DFT results

Crystal, Space group, Case, Method, Result, expt.
orthorhombic Co4 Mn1 Th1, "Cmmm, #65", "double counting: fixed, kelvin: 600", "PBEsol+DMFT at 600 K with a fixed double counting, paramagnetic", paramagnet's gap by DMFT 0.0 eV; paramagnet's largest lasting local moment along one axis by DMFT 3.4 μB; largest instantaneous local moment along one axis by DMFT 3.61 μB, -
hexagonal B2 Os3 Pr1, "P6/mmm, #191", -, GGA-PBE, bulk modulus 248 GPa, -
trigonal Cr1 Cs2 I6 Na1, "P-3m1, #164", -, r2SCAN+rVV10, volume 40.5 Å³/atom, -
KSbO3, R-3, -, r²SCAN, calculated least direct gap 3.80 eV, -
rhombohedral Lu2 O5 Rb1 Sc1, "R3m, #160", -, G0W0@r2SCAN (with r2SCAN's spin-orbit coupling added), calculated least direct gap by G0W0 with spin-orbit coupling 5.64 eV; calculated excess of the least direct gap over the band gap by G0W0 with spin-orbit coupling 0.11 eV, -
hexagonal molybdenum(VI) oxide (MoO3), "P63, #173", -, r²SCAN, density 4.89 g/cm³; energy above competing phases 52 meV/atom; cohesive energy 5.56 eV/atom, "MoO3 (orthorhombic, Pnma): density = 4.71 g/cm³, cohesive energy = 2136 kJ/mol (atomization energy at 0 K)"
triclinic B2 Cu2 S5 Zn1, "P1, #1", -, HSE, calculated band gap 2.80 eV, -
monoclinic Br4 La10 Ru5, "C2/m, #12", -, r2SCAN+rVV10, volume 30.3 Å³/atom, -
rhombohedral Ge2 In1 Li3 Zn1, "R3m, #160", -, r2SCAN+rVV10, formation energy -0.33 eV/atom, -
monoclinic Al1 Li5 S4, "P21/m, #11", -, DD-r2SCANH, excess of the least direct gap over the band gap by DD-r2SCANH 0.19 eV, -
monoclinic Ba3 Nb2 O8, "Cm, #8", -, r2SCAN+rVV10, density 5.42 g/cm³; cohesive energy 6.51 eV/atom, -
rhombohedral Ba2 Fe1 Ni1 O6, "R-3m, #166", -, PBE+U, formation energy -1.98 eV/atom, -